First-principles data

formula & symmetry & case & method & remark & result \\
\hline
Li3Zn3Ti6O16 & P21, monoclinic & gap: HSE06, wavelength: 589, thickness: 500 & r²SCAN+U with independent particles and HSE06's gap & - & difference in optical absorption threshold between polarizations 0.19 eV; abs. coeff. (589 nm) 5.54 per μm; photovoltaic efficiency limit for an absorber thickness of 500 nm 21.5 %; high-frequency dielectric constant ε_∞ in the independent-particle approximation 4.74 \\
InAl(BO3)2 & R-3, rhombohedral & (01-12) face & r²SCAN & - & specific surface energy 1.25 J/m2 \\
Al2SiTe & I-42d, tetragonal & - & AFQMC on cohesion (with the RPA's size correction) & - & AFQMC atomization energy per atom 3.79 eV per atom; ratio of the correlation contribution to the total cohesive energy 38.9 % \\
Hf3Te4 & P63/m & (12-30) surface & r²SCAN & perhaps lowered by a distortion & specific surface energy 0.69 J/m2 \\
Nd3Pt8Ga3 & C2/m & (001) surface & r²SCAN & - & WF 4.05 eV \\
Zr2Ir & I4/mcm, tetragonal & - & r²SCAN & - & average volume per atom 20.4 A^3/atom \\
cotunnite-type SrH2 & - & (102) face & r²SCAN & - & ionization potential 5.10 eV \\
AgZn2GaS4 & I-42m, tetragonal & - & DD-RSH-CAM with spin-orbit coupling & - & calculated E_g 3.34 eV \\